Computed values

| compound | symmetry | case | theory | remark | result |
|---|---|---|---|---|---|
| trigonal BaMg$_2$AsSb | P3m1 | - | GW (G₀W₀@HSE06) | - | calculated direct gap E$_g$,dir 1.993 eV |
| monoclinic GaCl$_2$I | C2/m | P = 1.5 GPa | PET-OMat-S+D3(BJ) (machine-learned potential) | - | lowest zone-center optical phonon frequency (negative if imaginary) 29.09 1/cm |
| monoclinic In$_6$AsPS$_4$ | C2/m | - | r²SCAN | - | mean atomic volume 22 Å^3/atom |
| tetragonal BaMoRuAs$_2$ | I$\bar{4}$m2 | - | PBEsol+DMFT | - | largest paramagnetic-state d-shell local moment at long times 0.422 μ_B; largest instantaneous d-shell magnetic moment 1.824 μ_B; ratio of the quasiparticle effective mass to the band mass 1.283 |
| 2H-tungsten ditelluride | P6$_3$/mmc | +1.6% biaxial strain parallel to (0001) | r2SCAN+rVV10 | without LO-TO splitting | maximum zone-center phonon frequency (no LO-TO splitting) 244 1/cm |
| orthorhombic VRuIrPt | Pmmm | - | RPA@PBEsol | doubtful: it includes the strain energy of another functional's geometry | formation enthalpy -0.4 eV/atom |
| YN2 | C2/c | - | HISS+SOC | doubtful: it relaxed to a cell whose proportions differ from the given one's by over 8% | density of states within about 0.2 eV of the Fermi energy 0.240 states/eV per atom |
| V$_2$GaC MAX phase | - | - | PBEsol | - | lowest zone-center optical phonon frequency (negative if imaginary) 99.29 1/cm |